When an In atom (neighbours O at 2.12, 2.13, 2.15, 2.19 and 2.37 Å; nearest metal In at 3.38 Å; 2.23 Å from the defect) at an O vacancy (charge +1; the missing O was bonded to 3 In; nearest metals In at 1.7 Å, In at 2.2 Å, In at 2.3 Å, In at 3.2 Å and In at 3.6 Å) in amorphous phase of In-Ga-Zn-O with 10:1:1 cation stoichiometry is calculated with LAK on r2SCAN geometries (remark: not checked against measurements; a learned potential made the glass; the isotropic part lacks core polarization; this form is never the stable one in HSE06), the ¹¹⁵In hyperfine tensor average (Axx + Ayy + Azz)/3 is 139 MHz, the ¹¹⁵In A-tensor principal value (smallest by absolute value) is 121 MHz, the middle eigenvalue of the In-115 hyperfine matrix (ordered by magnitude) is 122 MHz and the ¹¹⁵In A-tensor principal value (largest by absolute value) is 173 MHz. When an O atom (in CO; bonded to C) of reacted CO2 (split into O (on Al and Ni) and CO (on Ni)) on clean NiAl(110) surface (coverage 1.08 per nm²) is calculated with RPBE ΔSCF on r2SCAN+rVV10 geometries (remark: not checked against measurements; other products may be lower), the ΔBE(O 1s) vs. O bonded to C in CO₂(g) (adsorbate-free surface work function Φ added) is -4.25 eV.